First-principles data

elementary step cyclo[CH2CH2CH2CH2CH2CH2CHCH]* → cyclo[CH2CH2CH2CHCH2CH2CHCH]* + H* on the Ir(211) surface by harmonic transition-state theory on optB88-vdW//rev-vdW-DF2 (remark: the same calculation in rev-vdW-DF2 missed its lab check on barriers) → log10 of the forward rate coefficient in s⁻¹ at 200 °C 6.7, log10 of the forward rate coefficient in s⁻¹ at 300 °C 7.8, log10 of the forward rate coefficient in s⁻¹ at 400 °C 8.6, log10 k_b (s⁻¹ per site, unit coverages) at 300 °C 4.5, log10 of the probability of reaction per surface impingement from the gas at 300 °C 0.0
cyclopentadiene dehydrogenation (CpH* → (Cp)* + H*) on Si-terminated Mo3Si(110) by r2SCAN+rVV10//rev-vdW-DF2 (remark: not checked against measurements) → reaction energy at infinite separation of the adsorbed species 0.42 eV
gas-phase reaction Hf(MeCp)(OiPr)3 → Hf(MeCp)H(OiPr)2 + Me2CO by transition-state theory on ωB97M-V//PBE0-D3(BJ) (remark: not checked against measurements; the saddle lies below the separated products) → common logarithm of the unimolecular rate coefficient in the high-pressure limit (s⁻¹), 200 °C -8.5, common logarithm of the unimolecular rate coefficient in the high-pressure limit (s⁻¹), 300 °C -4.8, common logarithm of the unimolecular rate coefficient in the high-pressure limit (s⁻¹), 400 °C -2.2
gas-phase reaction ReO3(OtBu) → ReO3 + OtBu by a collision-limit estimate on ωB97M(2)//PBE0-D3(BJ) (remark: not checked against measurements) → upper-limit estimate of log10(k_∞ / s⁻¹) at T = 200 °C -27.7, upper-limit estimate of log10(k_∞ / s⁻¹) at T = 300 °C -19.5, upper-limit estimate of log10(k_∞ / s⁻¹) at T = 400 °C -13.7
polar orthorhombic (Pca21) HfO2 with Y on 12.5% of the cation sites and F on 6.25% of the anion sites, stress-free, one quasi-random Hf28Y4O60F4 cell by r2SCAN+rVV10 → average effective coordination number of Y 6.8, d_mean(Y), bond length 2.265 Å, average effective coordination number of Hf 6.7, d_mean(Hf), bond length 2.132 Å, average effective coordination number of O 3.4, d_mean(O), bond length 2.138 Å
aqueous cleavage of the Si-N bond of Si(OH)2-NH in the ring Si(OH)2NH(SiH2NH) (a cluster model of silicon nitride) by HF with H3O⁺, associative reaction path, 1 M etchant as a preformed complex, 3 added explicit waters by ωB97M-V/SMD//B3LYP-D4 (remark: this method missed its lab check; ωB97M-V's Si-N barriers are far below those from measured etch rates) → gas-phase electronic contribution to the activation free energy at 25 °C -27.9 kJ mol⁻¹, solvation contribution to the Gibbs free energy of activation (implicit solvent, 25 °C) 36.7 kJ mol⁻¹, zero-point correction to the Gibbs free energy barrier at 25 °C -1.7 kJ mol⁻¹, thermal enthalpy contribution to the Gibbs free energy of activation at 25 °C -1.7 kJ mol⁻¹, −TΔS‡ at 25 °C 3.7 kJ mol⁻¹
thermal ALD of Mo on Mo(110) from MoOCl3, then N2H4, doses: 10 Pa for 2 s then 100 Pa for 10 s, with 5 s purges by a mean-field microkinetic model on RPBE//rev-vdW-DF2 (worse than guessing on published processes) (remark: this model missed its lab check; saturation is unsure, as dense layers rebuild the surface; no growth of Mo; that may be false, as this functional puts deposition too far uphill; not yet steady) → net growth per cycle of molybdenum at a deposition temperature of 200 °C 0.00 atoms/nm²
F at the symmetric tilt GB in hcp Ru with boundary plane (10-12) and tilt axis [1-210], sitting substitutionally on Ru positions, solute excess counted as 5.84 solute atoms per nm² by LAK + Landauer transport (remark: the same calculation in r2SCAN missed its lab check on pure metals' clean boundaries; the solute changed the boundary's structure) → impurity-induced excess boundary resistance (resistance × area) 0.175 fΩ m², resistance-area product 0.724 fΩ m², mean reflection coefficient for electrons 55.9 %, Landauer conductance per unit area 0.7713 ×10¹⁵ S/m²
Co(iPr-dad)2 adsorbed on Si-terminated CoSi2(111) precovered with 4.0 I per nm², 1.49 nm² cell, iPr-dad: 1,4-diisopropyl-1,4-diazabutadiene by RPBE//rev-vdW-DF2 (remark: the same calculation in rev-vdW-DF2 missed its lab check on clean surfaces) → adsorption energy E_ads (negative = bound) 0.78 eV, change in E_ads with respect to the pristine surface (positive = less strongly bound) 0.37 eV
Al3Ni2 [P-3m1], off-stoichiometric, +0.2 at.% Al by r2SCAN + transition-state theory with r2SCAN vibrations (remark: this method missed its lab check on diffusion in compounds; leaves out a mechanism that could be faster; a lower path may exist) → in-plane (basal) diffusion activation energy Q at 300 °C for net transport of entire formula units (not tracer diffusion) 3.16 eV, log10 of the mass-transport (not tracer) diffusion coefficient of whole formula units in cm²/s at 100 °C in the basal plane -45.1, log10 of the mass-transport (not tracer) diffusion coefficient of whole formula units in cm²/s at 300 °C in the basal plane -30.5, log10 of the mass-transport (not tracer) diffusion coefficient of whole formula units in cm²/s at 400 °C in the basal plane -26.3, D_0 for net transport of whole formula units (not tracer), ⟂ c 0.002 cm²/s, ΔV* of the net-transport diffusivity of whole formula units (not tracer), in the basal plane 0.59 atomic volumes
polar orthorhombic (Pca21) ZrO2 with Be on 3.12% of the cation sites and compensating vacancies on 1.56% of the O sites, (111) film at +2% biaxial strain, one quasi-random Zr31BeO63 cell, single domain, axis 1 the long one and 3 along the polarization as counted from fluorite by r2SCAN+rVV10 (remark: not checked against measurements) → elastic stiffness constant C44 73 GPa, elastic stiffness constant C55 47 GPa, elastic stiffness constant C66 84 GPa
amorphous In-Ga-Zn oxide (In:Ga:Zn = 3:1:2), Zn atom (bonded to 4 O; 3.58 Å from the defect) at interstitial H (charge -1; as H on metal; nearest metals Ga at 1.6 Å, In at 2.2 Å, Zn at 3.2 Å, Zn at 3.3 Å and Zn at 3.3 Å) by r2SCAN (remark: such values missed their lab check; a learned potential made the glass; usually not the lowest form at this charge) → ⁶⁷Zn quadrupole coupling C_Q (eQV_zz/h) -27.2 MHz, asymmetry parameter η of the electric field gradient tensor 0.34
gas-phase reaction Nb(SiMe3)Cl4 → NbCl4 + SiMe3 by PBE0-D3(BJ) (remark: not checked against measurements) → BDE_298 150.5 kJ mol⁻¹, entropy of reaction, ΔS_rxn (T = 298 K, P = 1 bar) 177 J/(mol K)
bare monoclinic HfO2(-111), recoil ejection of O from the surface, kick along the outward normal to the O atom, which has 2 O-Hf bonds to the surface and is outermost, 1.31 nm² cell at 0 K by r2SCAN (remark: not checked against measurements) → energy required to fully detach neutral O without re-optimisation of any atomic positions 9.85 eV
Al(CH3)2F adsorbate on the Al/Co-terminated CoAl(110) facet by detailed balance with unit sticking on r2SCAN+rVV10//rev-vdW-DF2 (remark: the same calculation in rev-vdW-DF2 missed its lab check on binding energies; some starts fell apart, so it may be short-lived; the slab's lower magnetic state isn't used) → log₁₀ of the desorption rate coefficient in s⁻¹ at 200 °C 3.4, log₁₀ of the desorption rate coefficient in s⁻¹ at 300 °C 5.8, log₁₀ of the desorption rate coefficient in s⁻¹ at 400 °C 7.4
first intermediate in the aqueous cleavage of the Si-Si bond of Si(SiH3)(SnH3)(OH)-SiH3 (a cluster model of SiGeSn) by OH⁻, 3 further explicit waters, etchant at 1 mol/L, associative path; at this point: adduct by ωB97M-V/SMD//B3LYP-D4 → Si-Si Wiberg bond order (bond to the leaving group) 0.94, central Si atomic charge (IAO) 0.58 e, leaving-silicon IAO charge 0.35 e
SiO2 on (001) silicon (model 3), Si atom (bonded to 1 O at 1.64 Å and 3 Si at 2.32 to 2.35 Å; 3.0 Å from the defect's centre; 2.4 Å into the Si from the interface) at a regular Si-Si bond with added H (charge 0; spin moment 1 μB; 0.5 Å into the Si from the interface) in a stack by PBEsol ΔSCF on HSE06 geometries (remark: atoms' shifts narrowly missed their lab check; one small model of the interface; the passivant doesn't stay bonded at the defect; the named bond stays whole, and another breaks; the frozen core made Si's shifts 12% too large in test molecules) → ΔE_init(Si 2p) relative to the mean binding energy inside the defect-free Si 0.11 eV, final-state relaxation part of the Si 2p chemical shift vs. the average line inside defect-free silicon 0.37 eV
amorphous Al2O3 with 7.2 OH per nm², F atom (bonded to 2 Al of the surface) of reacted XeF2 (split into Xe (with no bond to the surface) and 2 × F (on Al)), coverage 0.90 per nm² by PBEsol ΔSCF on r2SCAN+rVV10 geometries (remark: not checked against measurements; one small patch, and a learned potential made the glass; the surface is metastable, as it has a lower form; other products may be lower) → F 1s core-level shift with respect to Xe-bound F in gaseous XeF2 -1.48 eV
ZrN (zirconium mononitride) [Fm-3m], Si replacing Zr (SiZr), chemical-potential range limited by precipitation of the pure elements or by vacancies forming spontaneously, without other compounds as competing phases by optB86b-vdW on r2SCAN geometries (remark: not checked against measurements) → dissolution energy of Si from bulk Si (Zr-rich) 4.42 eV, dissolution energy of Si from bulk Si (N-rich) 1.60 eV
S in place of one Ir atom 4.4 Å below the Al/Ir-terminated IrAl(110) surface by r2SCAN+rVV10 on rescaled rev-vdW-DF2 geometries (remark: the same calculation in rev-vdW-DF2 missed its lab check on pure metals) → substitutional formation energy E_f (μ_S from gaseous H2S minus H2, μ_Ir from bulk solid Ir) 4.26 eV
NiAl(110) (clean surface), Si atom (bonded to 3 H, and to 2 Ni of the surface) of intact adsorbed SiH3, surface coverage 1.08 nm⁻² by RPBE ΔSCF on r2SCAN+rVV10 geometries (remark: its lab check passed, but had no case like this) → binding energy of the Si 2p3/2 photoemission line (zero at the Fermi level, calibrated using one measured line) 99.72 eV
an O vacancy with added N near the interface of amorphous HfO2 on amorphous InGaZn4O7, 6.7 Å into the amorphous InGaZn4O7 from interface 1 by HISS (remark: one site in one model; shallow levels aren't counted; includes a wider rearrangement of the stack) → stable defect charge at E_F − E_V = 0, with E_V that of a-InGaZn4O7 3 e, stable charge state at the CBM of amorphous InGaZn4O7 -1 e
gas-phase DEA channel ReO2(OH) + e⁻ → ReO2⁻ + OH by PBE0-D3(BJ)//ωB97X-D3(BJ) (remark: not checked against measurements) → thermochemical onset at 0 K 2.69 eV
gaseous SiH3(hfac), name: (hexafluoroacetylacetonato)silane by ωB97M-V//ωB97X-D3(BJ) → C 2p contribution to the orbital occupied by the extra electron at the optimized anion geometry 64 %, O 2p contribution to the orbital occupied by the extra electron at the optimized anion geometry 26 %, F 2p contribution to the orbital occupied by the extra electron at the optimized anion geometry 5 %, r.m.s. radius of the attached electron's orbital in the geometry-optimised anion 1.9 Å
β-Si3N4(0001) with surface group densities of 6.0 nm⁻² (OH) and 6.0 nm⁻² (NH), reaction O-H* + RuO4 → O-RuO3(OH)*, in-plane cell area 1.50 nm², pressure of the gas 10 Pa by transition-state theory on optB88-vdW//r2SCAN+rVV10 (remark: r2SCAN+rVV10 missed its lab check on sticking probabilities; the slab has a lower form) → Arrhenius E_a of the reaction from the adsorbed state at 250 °C 1.10 eV, lg(k/s⁻¹) for the reaction starting from the adsorbed state, 250 °C 1.7, log10 of the rate constant of the reverse reaction in s⁻¹ at 250 °C 11.5, log10(r_fwd / s⁻¹) per site at 250 °C, reverse reaction neglected -6.0
W on Ga's site with added H near the interface of amorphous Al2O3 on amorphous InGaZnO4, 2.4 Å into the amorphous InGaZnO4 from interface 1 by r2SCAN (remark: one site in one model; includes a wider rearrangement of the stack; not checked against measurements) → binding energy (positive if bound) relative to interstitial H 4.7 Å into the amorphous InGaZnO4, Fermi level at the VBM of amorphous InGaZnO4 -0.20 eV, binding energy relative to interstitial H 4.7 Å into amorphous InGaZnO4, bound positive, midgap Fermi level of amorphous InGaZnO4 -0.20 eV, E_b(H) referenced to H interstitial 4.7 Å inside a-InGaZnO4, bound > 0, E_F = E_C of a-InGaZnO4 -0.20 eV
diamond cubic Si [Fd-3m], interstitial C next to interstitial F, charge -1, Cs symmetry, local vibrational mode: the 3rd highest of 3 found about its light atoms, mainly a stretch of Si-F by HSE06 at r2SCAN's lattice (remark: further local modes may be missing) → vibrational wavenumber in the harmonic approximation using a cell with 64 sites and a single k point 702 cm^-1
polar orthorhombic (Pca21) Hf0.5Zr0.5O2 with Ge on 6.25% of the cation sites, stress-free, one quasi-random Hf15Zr15Ge2O64 cell, uniform polarization reversal with oxygen crossing the cation planes, through Pbcm by PBEsol (remark: the same calculation in r2SCAN+rVV10 missed its lab check; real films switch at far lower fields) → intrinsic switching field from the maximum slope of the energy path, forward 17.5 MV/cm, backward intrinsic coercive field (maximum-slope estimate from the switching path) 17.6 MV/cm
Al(111) with 3.6×10¹⁴ cm⁻² F adsorbed on the terrace, etch step *AlF2 + *F → AlF3(g) (the Al is an adatom, and takes F from the terrace), 1.10 nm² supercell by r2SCAN+rVV10 → zero-point energy correction to the barrier height -0.02 eV, ΔZPE for the step to the separated products 0.00 eV
hydrogenated amorphous silicon carbonitride (SiCN:H) with 39% H (modelled as Si36N22C28H54), reaction Si-N + NH3 → Si-NH2 + H-N of one molecule with one Si-N bond, at one 1.72 Å bond picked as typical, with the attacked Si bonded to 3 N and 1 C, and the leaving N to 1 H and 2 Si at angles of 118° and 128° to the bond by r2SCAN+rVV10 (remark: this method missed its lab check on reaction energies; the glass is a bond-switching model; other bonds change too) → reaction Gibbs energy at 25 °C and 1 bar partial pressure of each gas 1.31 eV, reaction Gibbs energy at 400 °C and 1 bar partial pressure of each gas 1.95 eV, reaction Gibbs energy at 900 °C and 1 bar partial pressure of each gas 2.77 eV
monoclinic Hf0.5Zr0.5O2, space group P21/c, with Ti substituted on 6.25% of the cation sublattice, epitaxial constraint: polar phase (111), biaxial strain -2%, orientation of lowest energy for this phase, 1 SQS, Hf15Zr15Ti2O64 by PBEsol (remark: not checked against measurements; the monoclinic phase is strongly distorted) → computed bandgap energy (counting any defect levels) 3.31 eV
gas-phase reaction AlMeCl2(OMe2) → AlMeCl2 + Me2O by ωB97M(2)//PBE0-D3(BJ) (remark: this method missed its lab check) → BDE_298 116.7 kJ mol⁻¹